r2SCAN+rVV10//rev-vdW-DF2 gives the reaction Mo(CH2CHCH2)Cp(CO)2* → Mo(CH2CCH2)Cp(CO)2* + H* on Mo(111) (remark: the same calculation in rev-vdW-DF2 missed its lab check; the barrier may be far too high, as the path may not begin at the reactant's lowest pose) an activation barrier from the adsorbed reactant of 1.00 eV and an energy of the transition state relative to the gas-phase reactant of -4.50 eV. RPBE//rev-vdW-DF2 predicts that the ligand detachment step from Ru(C6H6)(chd)* to chd* + Ru(C6H6)* at the Ru(10-11) surface (chd: 1,3-cyclohexadiene) (remark: the path may rise further; only an estimate, as no saddle converged) has an activation barrier from the adsorbed reactant of 1.55 eV and an energy of the transition state relative to the gas-phase reactant of 1.41 eV. RPBE//rev-vdW-DF2 predicts that the surface reaction RhCl(CO)2_ads → Rh(CO)2_ads + Cl_ads on Rh(211) with 7.5 × 10¹⁴ cm⁻² of preadsorbed O (cell cross-section 1.07 nm^2) (remark: the layer rearranges into a higher form than its reference, and a lower one may exist; the barrier may be too high, as the path starts above the reactants' lowest state) has an activation barrier from the adsorbed reactant of 0.18 eV. rev-vdW-DF2 predicts that H2 dissociation (H2* → 2 H*) on Ir(211) with 2.2 preadsorbed Cp ligands per nm² (cell cross-section 1.82 nm^2) (remark: this method missed its lab check on clean surfaces' barriers; it may split as it lands; the saddle is mainly another motion than the bond's breaking) has an activation barrier from the adsorbed reactant of 0.11 eV. rev-vdW-DF2 predicts that the elementary step RuH(PF3)2* → Ru(PF3)2* + H* at the Al/Ru-terminated (110) surface of RuAl (remark: this method missed its lab check; the saddle has no imaginary mode on a rigid slab) has an activation barrier from the adsorbed reactant of 0.04 eV. RPBE//rev-vdW-DF2 gives the reaction Al(C2H5)(Cp)* → Al(Cp)* + C2H5* on Al-terminated Ni2Al3(10-11) (remark: an adsorbate's ring lies on the surface, and has nearly left its metal; the barrier may be far too high, as the path may not begin at the reactant's lowest pose) an activation barrier from the adsorbed reactant of 0.77 eV. r2SCAN+rVV10//rev-vdW-DF2 predicts that Si2Cl6* → SiCl2SiCl3* + Cl* on Br-precovered, Si-terminated tetragonal MoSi2(112) (4.8 Br/nm²) (cell cross-section 1.24 nm^2) (remark: the same calculation in rev-vdW-DF2 missed its lab check on clean surfaces' barriers; the surface itself rearranges; the layer rearranges into a higher form than its reference, and a lower one may exist; the saddle is mainly another motion than the bond's breaking) has an activation barrier from the adsorbed reactant of 1.77 eV and an energy of the transition state relative to the gas-phase reactant of 1.35 eV. RPBE//rev-vdW-DF2 predicts that the elementary step CO2* → CO* + O* at the Hf/N-terminated (100) surface of HfN has an activation barrier from the adsorbed reactant of 0.18 eV and an energy of the transition state relative to the gas-phase reactant of -0.88 eV. rev-vdW-DF2 predicts that the surface reaction CCHCHCHCCHCHC_ads → CHCHCCHCHC_ads + CHC_ads over Pt(111) (remark: this method missed its lab check) has an activation barrier from the adsorbed reactant of 1.34 eV. optB88-vdW//rev-vdW-DF2 predicts that AlI(ads) → Al(ads) + I(ads) on NiAl(100) (Al termination) (remark: the same calculation in rev-vdW-DF2 missed its lab check) has an activation barrier from the adsorbed reactant of 0.28 eV and an energy of the transition state relative to the gas-phase reactant of -2.47 eV. RPBE//rev-vdW-DF2 predicts that the reaction SiH3N(CH3)2* → N(CH3)2* + SiH3* on Co/Si-terminated CoSi(100) precovered with 3.2 Me-amd per nm² (1.56 nm² cell, Me-amd: N,N'-dimethylacetamidinate) (remark: it may split as it lands; the layer has a lower arrangement that the search missed; only an estimate, as no saddle converged; the reactant is unbound in this method, so this means little) has an activation barrier from the adsorbed reactant of 1.36 eV. rev-vdW-DF2 predicts that the surface reaction SiH3SiH2(a) → SiH3(a) + SiH2(a) on NiSi(010) terminated by both Ni and Si atoms (cell with b < a < c) (remark: this method missed its lab check; further bonds break past the saddle) has an activation barrier from the adsorbed reactant of 0.31 eV.